First-principles data

YTe3 (space group Cmcm) / r2SCAN / bulk modulus: 36 GPa
TaTi2HfN4 (space group P-6m2) / isotropic Eliashberg theory in r2SCAN / superconducting critical temperature Tc from the isotropic Eliashberg equations: 7.1 K
AlFe4CuS8 (space group R3m) / r2SCAN+DMFT at 600 K with no U on the anions and a fixed double counting, paramagnetic, from the conductivity under 0.5 eV / DMFT plasma frequency from the optical conductivity below 0.5 eV: 2.88 eV
IrOs2Zr6 (space group I4/mmm) / r2SCAN, with independent particles / extinction coefficient κ of the film at a wavelength of 365 nm: 3.19 / real part of the film's complex refractive index at 365 nm: 2.95
Y13Gd3O24 (space group P1) / r2SCAN (remark: without LO-TO splitting) / highest phonon wavenumber at q = 0 (without LO–TO splitting): 587 cm⁻¹
tetragonal AgTmTe2, carriers: holes / PBEsol, with the gap widened to HSE06's (remark: 4f levels left out) / high-frequency dielectric constant with the band gap corrected to the HSE06 value: 9.9 / static permittivity εs (HSE06-corrected band gap): 20.5
Cd5MgBa3As6 (space group P31m) / HSE06 with spin-orbit coupling where it matters, at 300 K / HSE06 density-of-states hole mass mdh: 0.30 mₑ / conduction-band DOS effective mass from HSE06: 0.13 mₑ
Ga4Si3P4N12 (space group P-43n) / first-order quasi-harmonic phonons in HSE06 (with r2SCAN's k-mesh correction) / maximum linear thermal expansion coefficient over all directions at 300 K (HSE06): 2.1 ppm/°C / HSE06 maximum axial CTE magnitude at 300 K: 2.1 ppm/°C